{"formula": "yttrium monosilicide", "sg": "Cmcm", "case": "Si-rich by 0.2 at.%", "xc": "PBEsol + dilute-defect thermodynamics", "remark": "the same calculation in r2SCAN missed its lab check on diffusion in compounds", "effective diffusion activation energy along [100] at 300 °C, Y vacancy mechanism, sum of formation and migration energies [eV]": 3.16, "total effective activation energy Q_a for diffusion parallel to the a axis by the Y antisite/vacancy defect pair at 300 °C, sum of formation and migration terms [eV]": 12.82, "Q_eff (E_f + E_m) for diffusion via Y interstitials, ∥ a, 300 °C [eV]": 8.26}